KSbIF₃ (P1̄) / DFT (r2SCAN) / mean atoms-in-molecules (AIM) charge on K: 0.90 e / mean atoms-in-molecules (AIM) charge on Sb: 2.01 e / mean atoms-in-molecules (AIM) charge on I: -0.60 e / mean atoms-in-molecules (AIM) charge on F: -0.77 e